DFT results

1. solid Os(cod)(C6H4F2) (C6H4F2 has SMILES Fc1ccc(F)cc1), molecular crystal, space group P212121, Z = 4 per primitive cell, hypothetical packing taken from the Ru analogue: PBE0-D4//rev-vdW-DF2 (remark: the same calculation in rev-vdW-DF2 missed its lab check on differences between like compounds) static sublimation energy without vibrational contributions 93.2 kJ/mol, ΔH_subl at 298 K (est., static energy less 2RT) 88.2 kJ/mol, change in D4 dispersion energy on sublimation (static, gas minus crystal) 101.6 kJ/mol